According to DFT (PBE), B1 HfC has an electronic DOS in a window of about ±0.2 eV centered on the Fermi energy of 0.136 states/eV per atom.